TiWSi2 (space group Pmc21) was studied in r²SCAN, where its density of states within about 0.2 eV of the Fermi level equals 0.659 states/eV per atom.
Within LAK, hexagonal WC is found to have a density of states within about 0.2 eV of the Fermi level of 0.101 states/eV per atom, a Drude plasma energy (mean over directions) of 2.725 eV, a Drude plasma energy (in the basal plane) of 2.631 eV, a Drude plasma energy (along c) of 2.904 eV, a resistivity times mean free path, ρλ (mean over directions) of 39.30 10⁻¹⁶ Ω m² and a resistivity times mean free path, ρλ (in the basal plane) of 40.65 10⁻¹⁶ Ω m².
VW2N3 (space group Immm) was studied in PBE (remark: not the ground state), where its density of states within about 0.2 eV of the Fermi level equals 0.664 states/eV per atom, its spin polarisation near the Fermi level equals 33.06 % and its largest spin moment on one atom equals 1.379 μB.
InNiCoZr2 (space group Cmmm) (+1.5% biaxial strain parallel to (001), zero out-of-plane strain) was studied in PBEsol, where its density of states within about 0.2 eV of the Fermi level equals 0.689 states/eV per atom, its energy relative to the unstrained cell equals 6.896 meV/atom and its mean in-plane stress, positive in tension equals 4.480 GPa.
Within PBEsol, AuCu3-type ScIn3 (space group Pm-3m) is found to have a density of states within about 0.2 eV of the Fermi level of 0.491 states/eV per atom, a shear modulus (Hill average) of 26.85 GPa, a Young's modulus (Hill average) of 70.86 GPa, an elastic constant C11 of 102.4 GPa, an elastic constant C12 of 46.88 GPa and an elastic constant C44 of 26.28 GPa.
AuGaSTe (space group R3m) was studied in optB86b-vdW, where its density of states within about 0.2 eV of the Fermi level equals 0.131 states/eV per atom.
PtCoGeSi (space group P21) (-1.2% uniaxial strain parallel to [100]) was studied in PBE, where its density of states within about 0.2 eV of the Fermi level equals 0.526 states/eV per atom, its energy relative to the unstrained cell equals 0.599 meV/atom and its uniaxial stress, positive in tension equals -1.183 GPa.
Within PW91, cubic perovskite NbBaO3 (at p = 6 GPa) is found to have a density of states within about 0.2 eV of the Fermi level of 0.243 states/eV per atom.
Within PBE, AlPtLa2Ge2 (space group Imm2) is found to have a density of states within about 0.2 eV of the Fermi level of 0.637 states/eV per atom.
B2 CdSc (at p = 1 GPa) was studied in PW91, where its density of states within about 0.2 eV of the Fermi level equals 1.066 states/eV per atom and its mean Fermi velocity equals 3.275 10⁵ m/s.
Within r2SCAN+rVV10, NiAs-type NiBi (space group P63/mmc) is found to have a density of states within about 0.2 eV of the Fermi level of 0.633 states/eV per atom and a mean Fermi velocity of 6.029 10⁵ m/s.
TaBaO3 (space group Pm-3m) was studied in PBEsol, where its density of states within about 0.2 eV of the Fermi level equals 0.232 states/eV per atom, its shear modulus (Hill average) equals 100.4 GPa, its Young's modulus (Hill average) equals 257.3 GPa, its elastic constant C11 equals 384.0 GPa, its elastic constant C12 equals 102.0 GPa and its elastic constant C44 equals 79.76 GPa.
Within optB88-vdW, VNb3TaN5 (space group R3m) is found to have a density of states within about 0.2 eV of the Fermi level of 0.582 states/eV per atom.
Within LDA, MnNbB (space group P-62m) (remark: doubtful) is found to have a density of states within about 0.2 eV of the Fermi level of 0.396 states/eV per atom.
Nb3Bi (space group Pm-3n) was studied in r²SCAN (remark: doubtful), where its density of states within about 0.2 eV of the Fermi level equals 0.362 states/eV per atom.
A sheet of IrO2 (under an in-plane biaxial strain of +2%) was studied in r²SCAN, where its density of states within about 0.2 eV of the Fermi level equals 0.913 states/eV per atom and its mean in-plane stress, positive in tension equals 3.946 N/m.